According to SevenNet-0 (machine-learned potential), a neutral indium-site vacancy (V(In)) in InMg₂N (No. 166) (28-atom supercell, elemental reference states) has a defect formation energy of 0.09 eV. At the HSE level, Zn₂AgZr (No. 123) shows a DOS within ~0.4 eV of E_F of 0.449 states/eV per atom. According to r²SCAN, Cd₅S₃Se₂ (No. 71) has an E_form of -0.68 eV atom⁻¹. According to r²SCAN, a neutral oxygen-site vacancy (V(O)) (next to 1 Cu) in CuYO₃ (No. 62) (cell size N_atoms = 40) has a max. displacement of host atoms of 0.233 Å. According to HISS, a neutral nitrogen interstitial defect (Nᵢ) in AlNi₈ (No. 139) (cell size N_atoms = 27) has a net spin magnetic moment per cell of 17.96 Bohr magnetons and a maximum local spin moment of 0.951 Bohr magnetons. According to HSE, Ge₃Si₂C(11-20) surface (No. 156) (film thickness 3.7 Å) has an ionization potential (IP) of 5.09 eV. At the GGA-PBEsol level, Hg substituting for Ag in CsRb2Ag3Bi2 (R-3m) (1 in 12) shows a theoretical ε(lowest unoccupied) − ε(highest occupied) of 0.000 eV. At the HSE03 level, AgSr₄(001) surface (No. 87) (film thickness 6.0 Å) shows a theoretical band gap E_g of 0.00 eV. At the PET-OMat-S (machine-learned potential) level, La₆SbBi₅ (No. 12) shows an E_form of -1.07 eV atom⁻¹. According to HSE, CaSr₃S₄(110) surface (No. 123) (film thickness 11.8 Å) has an average distance from each atom to its closest neighbor of 2.907 Å, a distance between the top and bottom atomic planes of the slab of 9.051 Å and a min. internuclear distance of 2.792 Å. According to HSEsol, the (010) surface of Cd3S2Se (Cc) (7.3 Å film) has an EA of 4.09 eV. According to HSE, Cu₂AgRu(11-20) surface (No. 156) (film thickness 8.0 Å) has a DOS within ~0.2 eV of E_F of 0.340 states/eV per atom and a DOS spin polarization near E_F of -16.38 %. According to GGA-PBEsol, Ni₂SrSi₂N (No. 139) has an E_form of -0.84 eV atom⁻¹. According to HSE, the (100) surface of Li2RaSiS4 (I-42m) (16.5 Å film) has a theoretical band gap E_g of 3.70 eV. According to GGA-PBEsol, RhZrGe(010) surface (No. 62) (film thickness 6.0 Å) (remark: doubtful: the cells may differ in a second way, such as a distortion that only some of them made, so their differences needn't come from the stated change) has a WF of 4.33 eV. At the HSE level, anti-CdI2-type tantalum hemicarbide shows a K_0 of 279 GPa. At the r²SCAN level, vanadium on the chromium site (site 3 of 7) in Cr₁₃Mo₃ (No. 38) (1 in every 26 substituted) (remark: doubtful: the cells may differ in a second way, such as a distortion that only some of them made, so their differences needn't come from the stated change) shows a ⟨d_NN⟩ (dopant site, 14-fold coordination) of 2.678 Å. At the PET-MAD-S 1.6 (machine-learned potential) level, Sn₂Al₃RuY₃ (No. 189) shows an E_form of -0.76 eV atom⁻¹. At the GGA-PBEsol level, Ga₅In₃NAs₇ (No. 1) shows an energy of mixing ΔE_mix (reference states: Ga₈NAs₇ and In₈NAs₇, both in space group R3) of 35.58 meV/atom. According to mBEEF, Pt₃Co₂ (No. 139) has a DOS within ~0.2 eV of E_F of 0.742 states/eV per atom, a DOS spin polarization near E_F of -54.17 % and a maximum local spin moment of 2.176 Bohr magnetons. According to PET-OMat-S (machine-learned potential), Pt₃FeV₂(010) surface (No. 65) (film thickness 22.6 Å) (remark: not the ground state) has an E_surf of 2.37 J/m². According to HSE, GaScO₃(001) surface (No. 15) (film thickness 5.3 Å) has a theoretical minimum direct energy gap of 4.794 eV. At the HSE level, FeCo6Ga3 (P21/m) shows a DOS within ~0.4 eV of E_F of 0.300 states/eV per atom, a DOS spin polarization near E_F of -19.92 % and a maximum local spin moment of 3.275 Bohr magnetons. According to HSE12s, Al₂Ga₃N₂P₃(100) surface (No. 119) (film thickness 7.2 Å) (remark: doubtful: the cells may differ in a second way, such as a distortion that only some of them made, so their differences needn't come from the stated change) has a theoretical band gap E_g of 1.31 eV.